DFT-PBEsol gives the band of the Si-O stretch of OH bonded to Si (mixed with the bend of OH bonded to Si; motion of the slab's own bonds; the higher in wavenumber of 2 such; one mode per cell) at the reacting site before the step O-H* + SiMe2(NMe2)2 → O-SiMe(NMe2)2* + CH4 on amorphous SiO₂ surface model (OH coverage = 4.1 nm⁻²) (in-plane cell area of 1.5 nm²) (remark: not checked against measurements; one small patch, and a learned potential made the glass; rough, from few k-points) an infrared intensity (per cell, summed over both in-plane directions) of 41 km/mol.
r²SCAN+rVV10 gives the ligand transfer O* + COF2 → O-COF* + F*, which hands F to a top Al atom (originally bonded to 3 O) on bare a-Al₂O₃ (surface area of 1.11 nm² per cell) (remark: one patch of a glass that a learned potential made) a zero-point correction to the adsorption energy before reaction of 0.06 eV and a zero-point correction to the reaction energy (from the separated reactants to the product) of 0.05 eV.
PBEsol ΔSCF on r²SCAN+rVV10 geometries predicts that an O atom (in C5H7CuO2; bonded to C and Cu) of the adsorbed product of the step Cu(acac)2 → Cu(acac)* + acac* on clean (111) surface of aluminum (0.91 nm⁻² coverage) (remark: not checked against measurements; the product may have lower forms) has a core-level O 1s binding-energy shift (relative to O bonded to 2 H in gaseous H2O, after adding the adsorbate-free surface's work function) of -4.18 eV.
RPBE ΔSCF on r²SCAN+rVV10 geometries gives an O atom (in OH; bonded to H, and to 2 Pt of the surface) of the adsorbed product of the step H2O → OH* + H* (H2O dissociates at a bond to H) on clean (111) surface of platinum (0.94 nm⁻² coverage) (remark: the program warned about the relaxation's electronic state; the product may have lower forms) a core-level O 1s binding energy (from the Fermi level, calibrated to one measured line) of 530.46 eV.